Simulation summary

## clean (110) surface of tantalum, surface Ta atom (bonded to 10 Ta, and to 2 C and Mo of the adsorbate; 0.1 Å above the adsorbate-free surface's top heavy atom) beside the adsorbed product of the step Mo(CO)6 → Mo(CO)5* + CO*, coverage 0.81 × 10¹⁴ cm⁻²
r2SCAN ΔSCF on r2SCAN+rVV10 geometries results
remark: its lab check passed, but had no case like this; the product may have lower forms
Ta 4f7/2 core-level binding energy (CLBE, Fermi-level reference, aligned to one measured peak): 22.34 eV
Ta 4f7/2 chemical shift referenced to the substrate's own Ta 4f7/2 line: 0.77 eV
initial-state Ta 4f7/2 chemical shift referenced to the substrate signal: 0.71 eV
final-state contribution to the Ta 4f7/2 core-level shift relative to the substrate peak: 0.06 eV